Calculated properties

## V_O–H complex near the a-HfO2/a-Al2O3 interface, 1.9 Å into the amorphous Al2O3 from interface 1
HISS results
remark: one site in one model; a lower structure may be missing; the passivant doesn't stay bonded at the defect; not checked against measurements
energy change on passivation, atoms exchanged with H2 molecules, Fermi level at midgap of amorphous HfO2 (negative if exothermic): -0.63 eV

## interstitial O in amorphous In-Ga-Zn oxide (In:Ga:Zn = 1:1:4)
r2SCAN results
remark: a learned potential made the glass; not checked against measurements; it may sooner change its charge at most sites; a lower hop is often missed
standard deviation over sites of the lowest single-hop barrier (charge 0, the O-O bond passes to another pair of O): 0.27 eV

## monoclinic zirconium dioxide, O_{i} defect, net spin 0 μB at charge 0 and 1 μB at charge -1
HISS + one-dimensional multiphonon theory with HSE06 coupling results
remark: a lower electronic state was found; one charge is never the lowest (negative U); one vibration describes it poorly; from an extrapolated curve; such values missed their lab check badly, and real capture can be far faster
direct multiphonon electron capture cross-section at 300 K, charge state 0: 1.1e-17 cm²

## indium gallium oxide (amorphous, 1 In per 2 Ga), O atom (neighbours Ga at 1.84 Å (which has 4 O), In at 2.10 Å (6 O), In at 2.16 Å (5 O); 2.51 Å from the defect) at interstitial H (charge -1; as H on metal; nearest metals In at 1.8 Å, In at 1.9 Å, Ga at 2.6 Å, Ga at 3.0 Å and Ga at 3.1 Å)
r2SCAN results
remark: not checked against measurements; a learned potential made the glass; usually not the lowest form at this charge; includes a lasting rearrangement of the glass; without the cell's charged background, about 0.2 eV higher per unit of positive charge; with the core hole its sign may differ
initial-state contribution to the O 1s binding energy shift from the average over O atoms in the defect-free film: -0.27 eV
initial-state contribution to the O 1s binding energy shift, referenced to the same atom with no defect present: -1.01 eV